First-principles data

[PBEsol ΔSCF on r²SCAN+rVV10 geometries] (101) face of alpha-cristobalite SiO2 carrying 4.9 hydroxyls per square nanometre as single silanols, N atom (in C3H9NSi; bonded to 2 C and Si; accepting an H bond from O) of the adsorbed product of the step O-SiMe2(NMe2)* + H → O-SiMe(NMe2)* + CH4 (earlier: SiMe2(NMe2)2 binds at O-H and loses NMe2 as HNMe2), areal coverage of 0.61 per square nanometer (remark: not checked against measurements; the product may have lower forms): change in N 1s binding energy from that of N bonded to one Si and 2 C in bis(dimethylamino)dimethylsilane vapour = 0.92 eV